Simulation summary

Calculations on a surface Ga atom (bonded to 3 O, and to Br of the adsorbate; 1.1 Å below the adsorbate-free surface's top heavy atom) beside reacted HBr (split into Br (on Ga) and H (on O)) on a-InGaZnO₄ (6.9 OH/nm²) (adsorption density 0.86 nm⁻²) with HSE06 ΔSCF on r²SCAN+rVV10 geometries (remark: its lab check passed, but had no case like this; one small patch, and a learned potential made the glass; the surface is metastable, as it has a lower form; its calibration, in a metal, may not carry over; other products may be lower) yield a Ga 2p3/2 binding energy (referenced to the vacuum level of the adsorbate-free surface, calibrated to one measured line) of 1122.58 eV.

With r²SCAN ΔSCF on r²SCAN+rVV10 geometries, we obtain for a surface Ga atom (bonded to 3 N, and to O of the adsorbate; level with the adsorbate-free surface's top heavy atom) beside the adsorbed product of the step MoO2Cl2 → MoO2Cl* + Cl* on GaN(101̄0) (clean surface) (adsorption density 1.01 nm⁻²) (remark: its lab check passed, but had no case like this; its calibration, in a metal, may not carry over; the product may have lower forms) a Ga 2p3/2 binding energy (referenced to the vacuum level of the adsorbate-free surface, calibrated to one measured line) of 1121.72 eV.